Simulation summary

At the scalar-relativistic PBE0 level, the Si + Ga system (two neutral atoms in free space) (lowest electronic state found, relative to the separate atoms) (remark: not checked against measurements) shows an interaction energy (0.5 Å apart) of 852.5 eV, an interaction energy (0.6 Å apart) of 496.4 eV, an interaction energy (0.7 Å apart) of 283.6 eV, an interaction energy (0.8 Å apart) of 165.7 eV, an interaction energy (0.9 Å apart) of 101.4 eV and an interaction energy (1 Å apart) of 64.92 eV.

At the scalar-relativistic PBE0 level, an isolated pair of neutral Li and Ar atoms (lowest electronic state found, relative to the separate atoms) (remark: not checked against measurements) shows an interaction energy (3.25 Å apart) of 0.049 eV.

According to scalar-relativistic MP2, the B + Au system (two neutral atoms in free space) (lowest electronic state found, relative to the separate atoms) (remark: not checked against measurements) has an interaction energy (0.2 Å apart) of 6267.4 eV, an interaction energy (0.25 Å apart) of 3861.8 eV, an interaction energy (0.3 Å apart) of 2538.6 eV, an interaction energy (0.35 Å apart) of 1722.9 eV, an interaction energy (0.4 Å apart) of 1200.3 eV and an interaction energy (0.45 Å apart) of 860.0 eV.

At the scalar-relativistic PBE0 level, the Al + Ga system (two neutral atoms in free space) (lowest electronic state found, relative to the separate atoms) (remark: not checked against measurements) shows an interaction energy (1.8 Å apart) of 1.568 eV, an interaction energy (2 Å apart) of -0.352 eV and an interaction energy (2.2 Å apart) of -1.171 eV.

At the scalar-relativistic Hartree-Fock level, a neutral Cl atom interacting with a second neutral Cl atom in vacuum (lowest electronic state found, relative to the separate atoms) (remark: not checked against measurements) shows an interaction energy (0.45 Å apart) of 945.4 eV, an interaction energy (0.5 Å apart) of 709.2 eV, an interaction energy (0.6 Å apart) of 431.6 eV, an interaction energy (0.7 Å apart) of 283.2 eV, an interaction energy (0.8 Å apart) of 191.9 eV and an interaction energy (0.9 Å apart) of 127.6 eV.

At the scalar-relativistic r2SCAN level, the Ba + Ir system (two neutral atoms in free space) (lowest electronic state found, relative to the separate atoms) (remark: not checked against measurements; lacks spin-orbit coupling, which matters here) shows an interaction energy (1.2 Å apart) of 126.8 eV, an interaction energy (1.3 Å apart) of 77.99 eV, an interaction energy (1.4 Å apart) of 47.12 eV, an interaction energy (1.5 Å apart) of 27.41 eV, an interaction energy (1.6 Å apart) of 14.80 eV and an interaction energy (1.8 Å apart) of 1.831 eV.

According to scalar-relativistic MP2, the Rb + Pb system (two neutral atoms in free space) (lowest electronic state found, relative to the separate atoms) (remark: not checked against measurements; lacks spin-orbit coupling, which matters here) has an interaction energy (1.1 Å apart) of 183.9 eV, an interaction energy (1.2 Å apart) of 123.9 eV, an interaction energy (1.3 Å apart) of 85.06 eV, an interaction energy (1.4 Å apart) of 59.17 eV, an interaction energy (1.5 Å apart) of 41.53 eV and an interaction energy (1.6 Å apart) of 29.33 eV.

At the scalar-relativistic CCSD(T) level, the Ge + Rb system (two neutral atoms in free space) (lowest electronic state found, relative to the separate atoms) (remark: not checked against measurements) shows an interaction energy (0.4 Å apart) of 3610.1 eV, an interaction energy (0.45 Å apart) of 2573.8 eV, an interaction energy (0.5 Å apart) of 1887.5 eV, an interaction energy (0.6 Å apart) of 1074.7 eV, an interaction energy (0.7 Å apart) of 596.1 eV and an interaction energy (0.8 Å apart) of 352.5 eV.

According to scalar-relativistic MP2, the Ne + Kr system (two neutral atoms in free space) (lowest electronic state found, relative to the separate atoms) (remark: the same calculation in r2SCAN missed its lab check on noble gases' repulsion below 80 eV) has an interaction energy (0.45 Å apart) of 1010.0 eV, an interaction energy (0.5 Å apart) of 756.3 eV, an interaction energy (0.6 Å apart) of 446.0 eV, an interaction energy (0.7 Å apart) of 264.7 eV, an interaction energy (0.8 Å apart) of 158.9 eV and an interaction energy (0.9 Å apart) of 99.01 eV.

According to scalar-relativistic CCSD(T), the Ne + Pb system (two neutral atoms in free space) (lowest electronic state found, relative to the separate atoms) (remark: not checked against measurements) has an interaction energy (0.35 Å apart) of 3439.3 eV, an interaction energy (0.4 Å apart) of 2417.4 eV, an interaction energy (0.45 Å apart) of 1741.9 eV, an interaction energy (0.5 Å apart) of 1275.3 eV, an interaction energy (0.6 Å apart) of 712.6 eV and an interaction energy (0.7 Å apart) of 421.3 eV.

According to scalar-relativistic ωB97M-V, an isolated pair of neutral Rh and Ta atoms (lowest electronic state found, relative to the separate atoms) (remark: not checked against measurements; lacks spin-orbit coupling, which matters here) has an interaction energy (1.8 Å apart) of -1.584 eV and an interaction energy (2 Å apart) of -3.333 eV.

According to scalar-relativistic ωB97M-V, an isolated pair of neutral B and Al atoms (lowest electronic state found, relative to the separate atoms) (remark: not checked against measurements) has an interaction energy (0.7 Å apart) of 75.79 eV, an interaction energy (0.8 Å apart) of 49.82 eV, an interaction energy (0.9 Å apart) of 34.34 eV, an interaction energy (1 Å apart) of 24.32 eV, an interaction energy (1.1 Å apart) of 16.89 eV and an interaction energy (1.2 Å apart) of 11.39 eV.

According to scalar-relativistic LDA, the He + Pt system (two neutral atoms in free space) (lowest electronic state found, relative to the separate atoms) (remark: not checked against measurements; lacks spin-orbit coupling, which matters here) has an interaction energy (2 Å apart) of 0.021 eV, an interaction energy (2.2 Å apart) of -0.021 eV, an interaction energy (2.4 Å apart) of -0.031 eV and an interaction energy (2.6 Å apart) of -0.029 eV.

At the scalar-relativistic Hartree-Fock level, the Ta + Re system (two neutral atoms in free space) (lowest electronic state found, relative to the separate atoms) (remark: not checked against measurements; lacks spin-orbit coupling, which matters here) shows an interaction energy (1.8 Å apart) of 5.020 eV and an interaction energy (2 Å apart) of 1.991 eV.

According to scalar-relativistic LDA, the Mg + As system (two neutral atoms in free space) (lowest electronic state found, relative to the separate atoms) (remark: not checked against measurements) has an interaction energy (0.2 Å apart) of 7576.4 eV, an interaction energy (0.25 Å apart) of 4770.2 eV, an interaction energy (0.3 Å apart) of 3121.4 eV, an interaction energy (0.35 Å apart) of 2113.6 eV, an interaction energy (0.4 Å apart) of 1477.2 eV and an interaction energy (0.45 Å apart) of 1066.3 eV.

According to scalar-relativistic LDA, an isolated pair of neutral S and Sn atoms (lowest electronic state found, relative to the separate atoms) (remark: not checked against measurements) has an interaction energy (2 Å apart) of -5.565 eV.

According to scalar-relativistic CCSD(T), an isolated pair of neutral Sn and I atoms (lowest electronic state found, relative to the separate atoms) (remark: not checked against measurements; less sure, as one determinant describes the pair poorly) has an interaction energy (0.8 Å apart) of 767.5 eV.

At the scalar-relativistic PBE0 level, the K + Cd system (two neutral atoms in free space) (lowest electronic state found, relative to the separate atoms) (remark: not checked against measurements) shows an interaction energy (2 Å apart) of 4.921 eV, an interaction energy (2.2 Å apart) of 2.937 eV, an interaction energy (2.4 Å apart) of 1.697 eV, an interaction energy (2.6 Å apart) of 0.940 eV, an interaction energy (2.8 Å apart) of 0.476 eV and an interaction energy (3 Å apart) of 0.199 eV.

According to scalar-relativistic Hartree-Fock, the Zn + W system (two neutral atoms in free space) (lowest electronic state found, relative to the separate atoms) (remark: not checked against measurements; lacks spin-orbit coupling, which matters here) has an interaction energy (1.6 Å apart) of 14.92 eV, an interaction energy (1.8 Å apart) of 7.174 eV, an interaction energy (2 Å apart) of 3.374 eV, an interaction energy (2.2 Å apart) of 1.503 eV and an interaction energy (2.4 Å apart) of 0.608 eV.

At the scalar-relativistic PBE0 level, an isolated pair of neutral Cl and Rh atoms (lowest electronic state found, relative to the separate atoms) (remark: not checked against measurements) shows an interaction energy (1.2 Å apart) of 38.93 eV, an interaction energy (1.3 Å apart) of 23.47 eV, an interaction energy (1.4 Å apart) of 13.56 eV, an interaction energy (1.5 Å apart) of 7.135 eV, an interaction energy (1.6 Å apart) of 2.973 eV and an interaction energy (1.8 Å apart) of -1.361 eV.

At the scalar-relativistic r2SCAN level, an isolated pair of neutral Rb and Xe atoms (lowest electronic state found, relative to the separate atoms) (remark: not checked against measurements) shows an interaction energy (1.3 Å apart) of 95.66 eV, an interaction energy (1.4 Å apart) of 70.19 eV, an interaction energy (1.5 Å apart) of 52.18 eV, an interaction energy (1.6 Å apart) of 38.90 eV, an interaction energy (1.8 Å apart) of 21.70 eV and an interaction energy (2 Å apart) of 12.13 eV.

At the scalar-relativistic CCSD(T) level, the Rh + Hf system (two neutral atoms in free space) (lowest electronic state found, relative to the separate atoms) (remark: not checked against measurements) shows an interaction energy (1 Å apart) of 213.1 eV.

At the scalar-relativistic ωB97M-V level, an isolated pair of neutral Ge and Ta atoms (lowest electronic state found, relative to the separate atoms) (remark: not checked against measurements) shows an interaction energy (0.8 Å apart) of 465.7 eV and an interaction energy (0.9 Å apart) of 283.2 eV.

At the scalar-relativistic LDA level, an isolated pair of neutral Ga and Os atoms (lowest electronic state found, relative to the separate atoms) (remark: not checked against measurements) shows an interaction energy (0.35 Å apart) of 8149.7 eV, an interaction energy (0.4 Å apart) of 5529.3 eV, an interaction energy (0.45 Å apart) of 3884.8 eV, an interaction energy (0.5 Å apart) of 2790.7 eV, an interaction energy (0.6 Å apart) of 1464.7 eV and an interaction energy (0.7 Å apart) of 797.6 eV.

At the scalar-relativistic CCSD(T) level, the Mg + Ta system (two neutral atoms in free space) (lowest electronic state found, relative to the separate atoms) (remark: not checked against measurements) shows an interaction energy (0.25 Å apart) of 8332.9 eV, an interaction energy (0.3 Å apart) of 5290.3 eV, an interaction energy (0.35 Å apart) of 3515.4 eV, an interaction energy (0.4 Å apart) of 2437.4 eV, an interaction energy (0.45 Å apart) of 1741.5 eV and an interaction energy (0.5 Å apart) of 1264.9 eV.

According to scalar-relativistic r2SCAN, an isolated pair of neutral Ar and Tc atoms (lowest electronic state found, relative to the separate atoms) (remark: not checked against measurements) has an interaction energy (0.6 Å apart) of 810.0 eV, an interaction energy (0.7 Å apart) of 494.9 eV and an interaction energy (0.8 Å apart) of 306.1 eV.

According to scalar-relativistic ωB97M-V, an isolated pair of neutral P and Ti atoms (lowest electronic state found, relative to the separate atoms) (remark: not checked against measurements) has an interaction energy (0.45 Å apart) of 982.4 eV, an interaction energy (0.5 Å apart) of 734.6 eV, an interaction energy (0.6 Å apart) of 441.9 eV, an interaction energy (0.7 Å apart) of 284.9 eV, an interaction energy (0.8 Å apart) of 184.4 eV and an interaction energy (0.9 Å apart) of 114.1 eV.

According to scalar-relativistic ωB97M-V, the B + Na system (two neutral atoms in free space) (lowest electronic state found, relative to the separate atoms) (remark: not checked against measurements) has an interaction energy (1.2 Å apart) of 8.832 eV, an interaction energy (1.3 Å apart) of 6.421 eV, an interaction energy (1.4 Å apart) of 4.568 eV, an interaction energy (1.5 Å apart) of 3.131 eV, an interaction energy (1.6 Å apart) of 2.035 eV and an interaction energy (1.8 Å apart) of 0.634 eV.

At the scalar-relativistic CCSD(T) level, an isolated pair of neutral Be and Ar atoms (lowest electronic state found, relative to the separate atoms) (remark: not checked against measurements) shows an interaction energy (0.3 Å apart) of 810.2 eV, an interaction energy (0.35 Å apart) of 568.9 eV, an interaction energy (0.4 Å apart) of 409.9 eV, an interaction energy (0.45 Å apart) of 303.6 eV, an interaction energy (0.5 Å apart) of 231.5 eV and an interaction energy (0.6 Å apart) of 146.1 eV.

According to scalar-relativistic PBE0, the Kr + Re system (two neutral atoms in free space) (lowest electronic state found, relative to the separate atoms) (remark: not checked against measurements) has an interaction energy (0.35 Å apart) of 9184.6 eV, an interaction energy (0.4 Å apart) of 6298.3 eV, an interaction energy (0.45 Å apart) of 4446.1 eV, an interaction energy (0.5 Å apart) of 3175.4 eV, an interaction energy (0.6 Å apart) of 1664.3 eV and an interaction energy (0.7 Å apart) of 941.5 eV.

At the scalar-relativistic LDA level, the Na + Ti system (two neutral atoms in free space) (lowest electronic state found, relative to the separate atoms) (remark: not checked against measurements) shows an interaction energy (0.4 Å apart) of 1064.1 eV, an interaction energy (0.45 Å apart) of 758.9 eV, an interaction energy (0.5 Å apart) of 549.6 eV, an interaction energy (0.6 Å apart) of 307.1 eV, an interaction energy (0.7 Å apart) of 187.0 eV and an interaction energy (0.8 Å apart) of 122.4 eV.

At the scalar-relativistic ωB97M-V level, an isolated pair of neutral Br and Ru atoms (lowest electronic state found, relative to the separate atoms) (remark: not checked against measurements) shows an interaction energy (1.3 Å apart) of 44.09 eV, an interaction energy (1.4 Å apart) of 27.26 eV, an interaction energy (1.5 Å apart) of 16.48 eV, an interaction energy (1.6 Å apart) of 9.125 eV, an interaction energy (1.8 Å apart) of 1.204 eV and an interaction energy (2 Å apart) of -2.028 eV.